Computed values

At the rev-vdW-DF2//r2SCAN+rVV10 level, the reaction O-Mg(C5H5)* + NH3 → O-Mg(NH2)* + CpH (co-reactant's ligand exchange; following O-H* + MgCp2 → O-Mg(C5H5)* + CpH; the grafted Mg is bonded to one O and one OH of the surface) on α-cristobalite SiO2(101) with 4.9 single silanols per nm² (1.63 nm² cell) (remark: not checked against measurements) shows a pre-reaction adsorption energy, negative when bound of -1.04 eV and a reaction energy from separated reactants to separated products, best site found of 1.00 eV.

According to HSE06-D3(BJ)//r2SCAN+rVV10 with a CCSD(T) cluster correction, the etch step (*Si)SiF3 + H2O(g) → *SiH + SiF3(OH)(g) (H2O breaking the last Si-Si back bond; once the site has reacted with 2 HF) on Si(110):H (1 H per top Si) (simulation box with 1.25 nm² in-plane area) (remark: not checked against measurements) has an initial-state adsorption energy Ead (negative for binding) of -0.15 eV.